According to PET-OMAD-S (machine-learned potential), GeSc2Te (R3m) (remark: without LO-TO splitting) has a highest-frequency Γ mode without LO–TO splitting of 260 cm-1.
At the DFT-PBEsol level, Br6Fr2KY (Fm-3m) (remark: without LO-TO splitting) shows a highest-frequency Γ mode without LO–TO splitting of 202 cm-1.
According to DFT-PBEsol, Heusler HfPd2Sn (remark: without LO-TO splitting) has a highest-frequency Γ mode without LO–TO splitting of 147 cm-1.
According to PET-OMat-S (machine-learned potential), AsInTeZn (R3m) (remark: without LO-TO splitting) has a highest-frequency Γ mode without LO–TO splitting of 213 cm-1.
At the DFT-PBEsol level, AlPd2Zr3 (P4/mmm) (remark: without LO-TO splitting) shows a highest-frequency Γ mode without LO–TO splitting of 297 cm-1.
According to rVV10, ordered MoSe0.5Te1.5 (Pm) (remark: without LO-TO splitting) has a highest-frequency Γ mode without LO–TO splitting of 292 cm-1.
According to EAM (force field), Zr2AuAl2 (P4/mbm) (remark: without LO-TO splitting) has a highest-frequency Γ mode without LO–TO splitting of 314 cm-1.
According to PET-OMat-S (machine-learned potential), BiGaSn (I4mm) (remark: without LO-TO splitting) has a highest-frequency Γ mode without LO–TO splitting of 110 cm-1.